cubic Y2O3 (Ia-3), Ca on Y's site next to Si on Y's site, charge -1, spin 1/2, on the Y site with 6 O at a mean 2.28 Å and the Y site with 6 O at a mean 2.28 Å, about C1 symmetry, nucleus: Si with 4 O at 1.66 to 1.70 Å, part of the defect, 3.75 Å from the atom with the most spin by PBEsol on HSE06 geometries (remark: this charge is never the stable one; the isotropic part lacks core polarization) → isotropic ²⁹Si hyperfine parameter A_iso -26.0 MHz, ²⁹Si dipolar hyperfine coupling T (A∥ = a_iso + 2T) -0.62 MHz
diamond cubic Si (Fd-3m), Au on Si's site next to interstitial Mn, charge 0, spin 2, about Cs symmetry, nucleus: Si with 4 Si at 2.32 to 2.43 Å and 1 Mn at 2.50 Å, 2.5 Å from the atom with the most spin by r²SCAN on HSE06 geometries (remark: sensitive to the k-mesh; the isotropic part lacks core polarization) → isotropic ²⁹Si hyperfine parameter A_iso 2.90 MHz, ²⁹Si dipolar hyperfine coupling T (A∥ = a_iso + 2T) 1.52 MHz
beta-silicon nitride (P6₃/m), complex formed by a silicon-on-nitrogen antisite defect and a silicon-on-nitrogen antisite defect, charge -1, spin 1/2, on the N site with 3 Si at a mean 1.73 Å and the N site with 3 Si at a mean 1.73 Å, about C1 symmetry, nucleus: Si with 4 Si at 2.17 to 2.25 Å, part of the defect, 2.17 Å from the atom with the most spin by PBEsol on HSE06 geometries (remark: this charge is never the stable one; the isotropic part lacks core polarization) → isotropic ²⁹Si hyperfine parameter A_iso -8.12 MHz, ²⁹Si dipolar hyperfine coupling T (A∥ = a_iso + 2T) -1.59 MHz
4H-silicon carbide, complex formed by a magnesium-for-silicon substitution and a magnesium-for-silicon substitution, 4H polytype, charge 0, spin 2, on the hexagonal site of Si and the quasi-cubic site of Si, about C1 symmetry, nucleus: Si with 4 C at 1.84 to 1.88 Å, 3.89 Å from the atom with the most spin by DD-PBE0 on HSE06 geometries (remark: a state with opposed spins is lower; the ground state is unsure; the isotropic part lacks core polarization) → isotropic ²⁹Si hyperfine parameter A_iso 11.6 MHz, ²⁹Si dipolar hyperfine coupling T (A∥ = a_iso + 2T) 0.21 MHz
zircon-type hafnium silicate, complex formed by an oxygen vacancy and a titanium-for-hafnium substitution, charge -2, spin 1, about Cs symmetry, nucleus: Si with 3 O at 1.69 to 1.70 Å, 2.85 Å from the atom with the most spin by HSE (remark: the isotropic part lacks core polarization) → isotropic ²⁹Si hyperfine parameter A_iso 44.9 MHz, ²⁹Si dipolar hyperfine coupling T (A∥ = a_iso + 2T) 1.75 MHz
Si2N2O (Cmc21), C on N's site next to C on N's site, charge -1, spin 1/2, about C1 symmetry, nucleus: Si with 1 O at 1.64 Å, 2 N at 1.74 to 1.75 Å and 1 C at 1.76 Å, 4.47 Å from the atom with the most spin by HSE (remark: the isotropic part lacks core polarization) → isotropic ²⁹Si hyperfine parameter A_iso -17.2 MHz, ²⁹Si dipolar hyperfine coupling T (A∥ = a_iso + 2T) -2.88 MHz
tetragonal zirconium silicate (I4₁/amd), oxygen vacancy, charge +1, spin 1/2, about Cs symmetry, nucleus: Si with 3 O at 1.61 Å, with the most spin by DD-PBE0 on HSE06 geometries (remark: this charge is never the stable one; the isotropic part lacks core polarization) → isotropic ²⁹Si hyperfine parameter A_iso -493 MHz, ²⁹Si dipolar hyperfine coupling T (A∥ = a_iso + 2T) -40.8 MHz
m-hafnium oxide, complex formed by a silicon-for-hafnium substitution and a scandium-for-hafnium substitution, charge -2, spin 1/2, about C1 symmetry, nucleus: Si with 3 O at 1.66 to 1.68 Å, part of the defect and with the most spin by DD-PBE0 on HSE06 geometries (remark: the isotropic part lacks core polarization) → isotropic ²⁹Si hyperfine parameter A_iso -1623 MHz, ²⁹Si dipolar hyperfine coupling T (A∥ = a_iso + 2T) -60.8 MHz